| Compound | Space group | Theory | L* (CIELAB colour) | Redness (a*) | b* value | C* value in CIELAB color space |
|---|---|---|---|---|---|---|
| TaMoIr2 | I4/mmm | DFT-r2SCAN | 81 | -2 | -1 | 2 |
| Sc6Ge2SiTe3 | C2/m | DFT-r2SCAN | 69 | 4 | 0.00 | 4 |
| Pd1 Rh1 Sn6 | No. 12 | DFT-r2SCAN | 85 | 0.00 | 4 | 4 |
| In4 Ir1 Sr1 | No. 63 | DFT-r2SCAN | 83 | 0.00 | 4 | 4 |
| B2 ScPt | Pm-3m | DFT-r2SCAN | 79 | -7 | 49 | 50 |
| Cl3 La6 Ni1 Ru2 | No. 12 | r2SCAN+rVV10 | 69 | 1 | -1 | 1 |
| Al2 Gd1 Ni1 | No. 63 | DFT-r2SCAN | 78 | -2 | 4 | 4 |
| Bi1 In1 La6 | No. 123 | DFT-r2SCAN | 82 | 2 | 7 | 7 |
| As1 Ca2 Pd4 Sn3 | No. 115 | DFT-r2SCAN | 83 | -1 | 24 | 24 |
| Ag2 Ga8 Mg1 | No. 12 | DFT-r2SCAN | 87 | 1 | -2 | 2 |
| Ge3 La3 Pt8 | No. 12 | DFT-r2SCAN | 75 | 2 | 2 | 3 |
| Ga1 Ir4 Ti1 Zn2 | No. 123 | DFT-r2SCAN | 75 | -1 | -4 | 5 |